Simulation summary

Crystal, Symmetry, Functional, γ_surf [J m⁻²]
CuAsSe(201) surface, Pnma, r²SCAN, 0.44